First-principles data

formula, symmetry, method, lowest optical phonon at the zone centre (negative if imaginary) [cm⁻¹]
monoclinic TaSbSe5, P2/m, MACE-MPA-0 (machine-learned potential), -91.74